Simulation summary

formula, case, theory, maximum site-projected spin moment [μB]
Y5AuTe4, "thin (001)-oriented layer, ≈9-Å-thick layer with the outermost Y substituted by Gd, indices in the ordered crystal's lattice basis", HISS, 7.217